{"formula": "orthorhombic Ge2Si", "sg": "No. 74", "case": "[001], [100] shear strain component = +0.75%", "xc": "HSE06@PBE", "calculated band gap [eV]": 0.96}
{"formula": "trigonal TiNb3Si2C6", "sg": "No. 156", "xc": "PET-OMAD-S (machine-learned potential)", "elastic constant C44 [GPa]": 41.52, "Poisson's ratio (Hill average)": 0.346, "longitudinal speed of sound in a polycrystal [km/s]": 7.471, "transverse speed of sound in a polycrystal [km/s]": 3.621, "elastic Debye temperature [K]": 520.2}
{"formula": "orthorhombic Cu5NiSn2", "sg": "No. 25", "case": "under uniaxial strain of +1.2% in the [001] direction", "xc": "r²SCAN", "lattice constant a [Å]": 4.276, "lattice constant b [Å]": 5.319, "lattice constant c [Å]": 4.858, "density [g/cm³]": 9.227, "mean distance to the nearest neighbour [Å]": 2.598, "shortest distance from Cu to its first shell of neighbours [Å]": 2.559}
{"formula": "monoclinic W6MoN7", "sg": "No. 8", "case": "under uniaxial strain of +1% in the [010] direction", "xc": "PBE", "longest distance from N to its first shell of neighbours [Å]": 2.253, "mean transverse strain [%]": -0.242}
{"formula": "trigonal SiSn", "sg": "No. 164", "xc": "revPBE", "mean Fermi velocity [10⁵ m/s]": 4.574}
{"formula": "monoclinic SnGeSi6O16", "sg": "No. 5", "xc": "rigid-ion Morse (force field)", "volume [Å³ per atom]": 14.8}
{"formula": "monoclinic In2Al2P3Sb", "sg": "No. 6", "xc": "PBEsol", "volume [Å³ per atom]": 24.9}
{"formula": "tetragonal NaLaSn2O6", "sg": "No. 123", "xc": "MACE-MPA-0 (machine-learned potential)", "volume [Å³ per atom]": 13.6}
{"formula": "monoclinic InGaPAs", "sg": "No. 6", "case": "(100) biaxial strain, ε = +2.4%", "xc": "PET-MAD-S 1.6+D3(BJ) (machine-learned potential)", "energy relative to the unstrained cell [meV/atom]": 7.845, "mean in-plane stress, positive in tension [GPa]": 2.160}
{"formula": "tetragonal In3GaSe4", "sg": "No. 121", "xc": "CHGNet 0.3.0 (machine-learned potential)", "lowest optical phonon at the zone centre (negative if imaginary) [cm⁻¹]": -61.17}
{"formula": "monoclinic La2Si2O7", "sg": "No. 11", "case": "(001) biaxial strain, ε = +1.5%", "xc": "PBEsol", "remark": "doubtful: two programs disagree under PBEsol", "mean electron effective mass [electron masses]": 0.72}
{"formula": "InN", "case": "(11-20) biaxial strain, ε = -0.5%", "xc": "PW91", "energy relative to the unstrained cell [meV/atom]": 0.466, "mean in-plane stress, positive in tension [GPa]": -0.920}